SOGGA run on ordered TaW4.5Mo0.5 (P-3m1, No. 164) finished: DOS near E_F (about ±0.4 eV) = 0.400 states/eV per atom
r2SCAN+rVV10 run on CoPt6Ni5 (P4/mmm, No. 123) finished: DOS near E_F (about ±0.4 eV) = 0.975 states/eV per atom, DOS spin polarization near E_F = -60.61 %, largest atomic spin magnetic moment = 2.223 Bohr magnetons
r2SCAN-L run on CeSF (P4/nmm, No. 129) finished: DOS near E_F (about ±0.4 eV) = 1.006 states/eV per atom, DOS spin polarization near E_F = 96.86 %, largest atomic spin magnetic moment = 0.935 Bohr magnetons
HSE run on Cu3AsS4 (P-43m, No. 215), Si_S, sublattice concentration 1/16 (remark: doubtful: the average over energy may be far from the value at the Fermi level itself, and can even change the other way) finished: DOS near E_F (about ±0.4 eV) = 0.194 states/eV per atom
GGA-PBEsol run on La2Cu3Ga6 (P-62m, No. 189) finished: DOS near E_F (about ±0.4 eV) = 0.521 states/eV per atom
r2SCAN+SOC run on TiS (P6_3/mmc, No. 194), Zr_Ti, sublattice concentration 1/18 finished: DOS near E_F (about ±0.4 eV) = 0.608 states/eV per atom
vdW-DF2 run on YZn2Ga2 (P4/nmm, No. 129), neutral Ga_Zn (4-fold site), 30-site supercell finished: DOS near E_F (about ±0.4 eV) = 0.257 states/eV per atom
r²SCAN run on PdCuAl2 (Fm-3m, No. 225), Ni_Pd, sublattice concentration 1/8 finished: DOS near E_F (about ±0.4 eV) = 0.197 states/eV per atom
r²SCAN run on Cu4TlS3 (P4/mmm, No. 123) finished: DOS near E_F (about ±0.4 eV) = 0.484 states/eV per atom
r²SCAN run on La4SbP2Se (P2/m, No. 10), neutral Sb_Se, 32-site supercell finished: DOS near E_F (about ±0.4 eV) = 0.271 states/eV per atom
LDA run on Au5Sn (R32), Pb substituting for Au (next to 9 Au and 3 Sn), 1 in 20 (remark: doubtful) finished: DOS near E_F (about ±0.4 eV) = 0.293 states/eV per atom
HSE run on MoSi2 (Pnma, No. 62), Re_Mo, dopant: Re, 25% finished: DOS near E_F (about ±0.4 eV) = 0.146 states/eV per atom